Calculated properties

| crystal | symmetry | case | functional | result |
|---|---|---|---|---|
| Rb2LiInCl6 | P4/mmm | - | PET-OMat-S (machine-learned potential) | elastic constant C44 6.32 GPa |
| MgCdSn2O6 | R3 | (11-20) in-plane biaxial strain of -1.5% | SevenNet-l3i5+D3(BJ) (machine-learned potential) | energy relative to the unstrained cell 3.907 meV/atom; mean in-plane stress, positive in tension -3.462 GPa |